| compound | space group | system | functional | remark | result | expt. |
|---|---|---|---|---|---|---|
| am-InGaZnO4 | - | O atom (neighbours Ga at 1.86 Å (which has 4 O), Zn at 2.02 Å (4 O), In at 2.19 Å (5 O), In at 2.26 Å (6 O); 2.57 Å from the defect) at an O vacancy (charge 0; the missing O was bonded to 2 In, 1 Ga and 1 Zn; nearest metals In at 2.1 Å, Zn at 2.2 Å, In at 2.3 Å, Ga at 2.4 Å and Zn at 3.3 Å), spectral broadening 1 eV, measured ZnO peak used as the energy calibration standard | r2SCAN with half a core hole | such values missed their lab check; a learned potential made the glass | onset of the O K-edge absorption (where the cross-section reaches 0.25 Mb) 531.97 eV; centroid of the O K-edge absorption (over 528 to 548 eV) 538.76 eV; peak energy of the O K-edge absorption (1st of 3 peaks) 534.6 eV; peak energy of the O K-edge absorption (2nd of 3 peaks) 536.5 eV; peak energy of the O K-edge absorption (3rd of 3 peaks) 538.9 eV | - |
| CH3CH + O → CH3C + OH reaction with all species adsorbed on Mo(111) | - | - | RPBE//rev-vdW-DF2 | not checked against measurements | reaction energy (each species adsorbed separately) 0.00 eV | - |
| Pd2Zn | No. 62 | structure optimized with r2SCAN, axes chosen so that c > a > b | HSE06 + Boltzmann transport with a constant mean free path | the same calculation in r2SCAN missed its lab check | apparent carrier density from the size of the mean Hall coefficient at 295 K 2.17 ×10²² cm⁻³; Hall mobility at 295 K per nm of mean free path 1.59 cm²/(V s) | - |
| the reaction CH3CO* → CH3* + CO* on Ni-terminated δ-Ni2Si(100) (axes b < a < c) | - | - | rev-vdW-DF2 | - | C-C distance in the transition state (breaking bond) 1.86 Å; magnitude of the transition state's imaginary frequency (rigid slab) 389 cm-1; net Bader charge on the adsorbate in the transition state -0.28 e; zero-point correction to the forward barrier -0.06 eV | - |
| adlayer of IrCp on Ir(111) | - | surface cell area 1.61 nm² | r2SCAN+rVV10//rev-vdW-DF2 | not checked against measurements | mean formation energy per adsorbate (4.3 per nm², against Ir(s), CH4(g) and H2(g)) 5.83 eV | - |
| all-amorphous Al2O3-on-SiO2 stack | - | Al atom (bonded to 4 O at 1.71 to 1.81 Å; 3.6 Å from the defect's centre; 0.3 Å into the amorphous Al2O3 from the interface) at interstitial H (charge -1; 1.5 Å into the amorphous Al2O3 from the interface) in a stack | r2SCAN ΔSCF on HSE06 geometries | atoms' shifts narrowly missed their lab check; one small model of the interface; the frozen core made Al's shifts 12% off in test molecules | core-level Al 2p binding-energy shift (relative to the mean line inside the amorphous Al2O3 without the defect) -0.54 eV | - |
| aqueous species Cr(HO2)(OH)(H2O)4⁺ | - | octahedral, quartet, ligand bound by 1 O, protonated at O; ligand, in any protonation state: peroxide | B3LYP-D4/C-PCM with no outer waters | - | bond length from Cr to the ligand's O 1.891 Å; bond length from Cr to hydroxide 1.892 Å; shortest bond length from Cr to water 2.041 Å; longest bond length from Cr to water 2.091 Å | - |
| adsorbed CH3CHO on Ni/Si-terminated NiSi(111) | - | - | rev-vdW-DF2 | - | zero-point energy change on adsorption 0.08 eV; net Bader charge on the adsorbate -1.33 e; work function change on adsorption (one adsorbate per 1.16 nm²) -0.21 eV; highest harmonic wavenumber of the adsorbate 3010 cm-1 | - |
| clean C54-TiSi2(001) | - | F atom (bonded to B, and to Ti of the surface; one of 2 alike) of intact adsorbed BF3, coverage 0.64 × 10¹⁴ cm⁻² | r2SCAN ΔSCF on r2SCAN+rVV10 geometries | its lab check passed, but had no case like this; the thin slab distorts; the surface is metastable, as it has a lower form | core-level F 1s binding energy (from the Fermi level, calibrated to one measured line) 686.17 eV | - |
| uncovered (111) face of CoSi2 with a terminal silicon–cobalt–silicon trilayer | - | C atom (bonded to 2 H, O and C; one of 4 alike) of intact adsorbed Si(OEt)4, coverage 0.91 × 10¹⁴ cm⁻² | r2SCAN ΔSCF on r2SCAN+rVV10 geometries | its lab check passed, but had no case like this | core-level C 1s binding energy (from the Fermi level, calibrated to one measured line) 286.41 eV | - |
| splitting of chemisorbed SiBr2Cl into adsorbed SiBr2 and a chlorine adatom on Si-terminated MoSi2(112) with the tetragonal structure | - | - | rev-vdW-DF2 | not checked against measurements | reaction energy (each species adsorbed separately) -0.38 eV | - |
| filled skutterudite BaPt4Ge12 | - | - | r2SCAN meta-GGA | - | lattice constant a 8.717 Å | a = 8.693 Å (skutterudite) |